Calculated properties

NiYBaTe3 (C2/m, no. 12) | r²SCAN+rVV10 | electron occupation of the 5p subshell per barium atom: 6.0 | centre of gravity of the occupied Ba 5p states with respect to the Fermi energy: -13.96 eV | electron occupation of the 4d subshell per yttrium atom: 2.0 | electron occupation of the 3d subshell per nickel atom: 8.9 | centre of gravity of the occupied Ni 3d states with respect to the Fermi energy: -1.76 eV | electron occupation of the 5s subshell per tellurium atom: 1.8
GaZn3Ir2 (C2/c, no. 15) | DFT-r2SCAN | electron occupation of the 4p subshell per gallium atom: 2.5 | centre of gravity of the occupied Ga 4p states with respect to the Fermi energy: -3.92 eV
SnTaFe2 (Fm-3m, no. 225) | DFT-r2SCAN | electron occupation of the 3d subshell per iron atom: 6.9 | centre of gravity of the occupied Fe 3d states with respect to the Fermi energy: -2.24 eV | electron occupation of the 5d subshell per tantalum atom: 4.1 | centre of gravity of the occupied Ta 5d states with respect to the Fermi energy: -2.93 eV | electron occupation of the 5s subshell per tin atom: 1.3 | centre of gravity of the occupied Sn 5s states with respect to the Fermi energy: -9.29 eV
Y4Ni3MnO12 (P-1) | r²SCAN+U | electron occupation of the 4d subshell per yttrium atom: 1.2 | DOS-weighted average of E − E_VBM over occupied Y 4d states: -3.33 eV | electron occupation of the 3d subshell per nickel atom: 8.1 | DOS-weighted average of E − E_VBM over occupied Ni 3d states: -3.35 eV | electron occupation of the 3d subshell per manganese atom: 4.8 | DOS-weighted average of E − E_VBM over occupied Mn 3d states: -4.14 eV
VK2Br4 (Cmmm, no. 65) | r²SCAN+U+rVV10 | electron occupation of the 3p subshell per potassium atom: 6.0 | DOS-weighted average of E − E_VBM over occupied K 3p states: -13.30 eV | electron occupation of the 3d subshell per vanadium atom: 3.6 | DOS-weighted average of E − E_VBM over occupied V 3d states: -0.79 eV | electron occupation of the 4p subshell per bromine atom: 5.6 | DOS-weighted average of E − E_VBM over occupied Br 4p states: -2.70 eV
Sr2ZnGeSi2 (P63/mmc) | DFT-r2SCAN | electron occupation of the 3p subshell per silicon atom: 3.2 | centre of gravity of the occupied Si 3p states with respect to the Fermi energy: -3.36 eV
Hf3Al (Pm-3m) | DFT-r2SCAN | electron occupation of the 5d subshell per hafnium atom: 3.1 | centre of gravity of the occupied Hf 5d states with respect to the Fermi energy: -1.75 eV | electron occupation of the 3p subshell per aluminum atom: 2.4 | centre of gravity of the occupied Al 3p states with respect to the Fermi energy: -2.66 eV
BaCa2In6O12 (P-6) | DFT-r2SCAN | electron occupation of the 5p subshell per barium atom: 5.9 | DOS-weighted average of E − E_VBM over occupied Ba 5p states: -10.96 eV | electron occupation of the 5s subshell per indium atom: 0.6 | DOS-weighted average of E − E_VBM over occupied In 5s states: -4.32 eV | electron occupation of the 5p subshell per indium atom: 0.8 | DOS-weighted average of E − E_VBM over occupied In 5p states: -2.53 eV
Re2U2C3 (C2/m, no. 12) | DFT-r2SCAN | electron occupation of the 6d subshell per uranium atom: 2.7 | electron occupation of the 5f subshell per uranium atom: 2.8 | centre of gravity of the occupied U 5f states with respect to the Fermi energy: -1.01 eV | electron occupation of the 5d subshell per rhenium atom: 5.4 | centre of gravity of the occupied Re 5d states with respect to the Fermi energy: -3.80 eV | electron occupation of the 2p subshell per carbon atom: 3.0
Ce4Fe3B6 (R-3m) | DFT-r2SCAN | electron occupation of the 5d subshell per cerium atom: 2.5 | centre of gravity of the occupied Ce 5d states with respect to the Fermi energy: -2.51 eV | electron occupation of the 4f subshell per cerium atom: 1.1 | centre of gravity of the occupied Ce 4f states with respect to the Fermi energy: -0.78 eV | electron occupation of the 3d subshell per iron atom: 6.6 | centre of gravity of the occupied Fe 3d states with respect to the Fermi energy: -2.51 eV
RhCaAsF (P4/nmm, no. 129) | DFT-r2SCAN | electron occupation of the 2p subshell per fluorine atom: 5.8 | centre of gravity of the occupied F 2p states with respect to the Fermi energy: -7.48 eV
PtCaAs (I4_1md, no. 109) | DFT-r2SCAN | electron occupation of the 5d subshell per platinum atom: 9.2 | centre of gravity of the occupied Pt 5d states with respect to the Fermi energy: -3.36 eV | electron occupation of the 4s subshell per arsenic atom: 1.7 | centre of gravity of the occupied As 4s states with respect to the Fermi energy: -11.55 eV | electron occupation of the 4p subshell per arsenic atom: 4.1 | centre of gravity of the occupied As 4p states with respect to the Fermi energy: -3.50 eV
antiperovskite Li3OBr (Pm-3m) | DFT-r2SCAN | electron occupation of the 2p subshell per oxygen atom: 5.5 | DOS-weighted average of E − E_VBM over occupied O 2p states: -0.73 eV | electron occupation of the 4p subshell per bromine atom: 5.7 | DOS-weighted average of E − E_VBM over occupied Br 4p states: -3.16 eV
SnY6P2Te3 (C2/m, no. 12) | r²SCAN+rVV10 | electron occupation of the 4d subshell per yttrium atom: 2.1 | electron occupation of the 5s subshell per tin atom: 1.3 | centre of gravity of the occupied Sn 5s states with respect to the Fermi energy: -7.49 eV | electron occupation of the 5p subshell per tin atom: 3.2 | centre of gravity of the occupied Sn 5p states with respect to the Fermi energy: -1.75 eV | electron occupation of the 3p subshell per phosphorus atom: 4.0
ErIrGa (Pnma) | DFT-r2SCAN | electron occupation of the 5d subshell per erbium atom: 2.1 | centre of gravity of the occupied Er 5d states with respect to the Fermi energy: -2.86 eV | electron occupation of the 5d subshell per iridium atom: 8.1 | centre of gravity of the occupied Ir 5d states with respect to the Fermi energy: -2.64 eV | electron occupation of the 4s subshell per gallium atom: 1.1 | centre of gravity of the occupied Ga 4s states with respect to the Fermi energy: -7.02 eV
Pu3RbI8 (R-3m, no. 166) | r²SCAN+rVV10 | electron occupation of the 4p subshell per rubidium atom: 6.0 | centre of gravity of the occupied Rb 4p states with respect to the Fermi energy: -12.04 eV | electron occupation of the 6d subshell per plutonium atom: 1.6 | electron occupation of the 5f subshell per plutonium atom: 5.7 | centre of gravity of the occupied Pu 5f states with respect to the Fermi energy: -0.70 eV | electron occupation of the 5p subshell per iodine atom: 5.3
InNi5La (P6_3/mmc, no. 194) | DFT-r2SCAN | electron occupation of the 5d subshell per lanthanum atom: 2.6 | centre of gravity of the occupied La 5d states with respect to the Fermi energy: -2.86 eV | electron occupation of the 4f subshell per lanthanum atom: 0.2 | centre of gravity of the occupied La 4f states with respect to the Fermi energy: -1.75 eV | electron occupation of the 3d subshell per nickel atom: 8.8 | centre of gravity of the occupied Ni 3d states with respect to the Fermi energy: -1.82 eV
SnGa2Cl8 (C2/m, no. 12) | r²SCAN+rVV10 | electron occupation of the 4s subshell per gallium atom: 0.9 | DOS-weighted average of E − E_VBM over occupied Ga 4s states: -8.33 eV | electron occupation of the 4p subshell per gallium atom: 1.5 | electron occupation of the 5s subshell per tin atom: 2.0 | DOS-weighted average of E − E_VBM over occupied Sn 5s states: -4.29 eV | electron occupation of the 5p subshell per tin atom: 1.2
CuPd8Sb2 (Immm, no. 71) | DFT-r2SCAN | electron occupation of the 4d subshell per palladium atom: 9.4 | centre of gravity of the occupied Pd 4d states with respect to the Fermi energy: -2.86 eV | electron occupation of the 3d subshell per copper atom: 9.8 | centre of gravity of the occupied Cu 3d states with respect to the Fermi energy: -1.97 eV | electron occupation of the 5s subshell per antimony atom: 1.5 | centre of gravity of the occupied Sb 5s states with respect to the Fermi energy: -10.42 eV
PdK2Br4F2 (C2/m, no. 12) | r²SCAN+rVV10 | electron occupation of the 3p subshell per potassium atom: 6.0 | DOS-weighted average of E − E_VBM over occupied K 3p states: -11.97 eV | electron occupation of the 4d subshell per palladium atom: 8.2 | DOS-weighted average of E − E_VBM over occupied Pd 4d states: -3.78 eV | electron occupation of the 4p subshell per bromine atom: 5.4 | DOS-weighted average of E − E_VBM over occupied Br 4p states: -1.68 eV
NbRb5S4F2 (Amm2, no. 38) | r²SCAN+rVV10 | electron occupation of the 4p subshell per rubidium atom: 6.0 | DOS-weighted average of E − E_VBM over occupied Rb 4p states: -9.79 eV | electron occupation of the 4d subshell per niobium atom: 3.8 | DOS-weighted average of E − E_VBM over occupied Nb 4d states: -2.11 eV | electron occupation of the 3p subshell per sulfur atom: 4.8 | DOS-weighted average of E − E_VBM over occupied S 3p states: -1.18 eV
Hf2ScMgN4 (Imma, no. 74) | DFT-r2SCAN | electron occupation of the 3d subshell per scandium atom: 1.5 | centre of gravity of the occupied Sc 3d states with respect to the Fermi energy: -4.20 eV | electron occupation of the 5d subshell per hafnium atom: 2.2 | centre of gravity of the occupied Hf 5d states with respect to the Fermi energy: -5.06 eV | electron occupation of the 2p subshell per nitrogen atom: 4.3 | centre of gravity of the occupied N 2p states with respect to the Fermi energy: -4.77 eV
PdMgCuF6 (P4_2nm, no. 102) | r²SCAN+U | electron occupation of the 3d subshell per copper atom: 9.1 | DOS-weighted average of E − E_VBM over occupied Cu 3d states: -3.97 eV | electron occupation of the 4d subshell per palladium atom: 8.3 | DOS-weighted average of E − E_VBM over occupied Pd 4d states: -1.89 eV | electron occupation of the 2p subshell per fluorine atom: 5.7 | DOS-weighted average of E − E_VBM over occupied F 2p states: -4.22 eV
MnBiNaSe3 (P2_1/m, no. 11) | r²SCAN+rVV10 | electron occupation of the 6s subshell per bismuth atom: 2.0 | DOS-weighted average of E − E_VBM over occupied Bi 6s states: -10.23 eV | electron occupation of the 6p subshell per bismuth atom: 2.3 | electron occupation of the 3d subshell per manganese atom: 5.4 | DOS-weighted average of E − E_VBM over occupied Mn 3d states: -2.61 eV | electron occupation of the 4p subshell per selenium atom: 4.8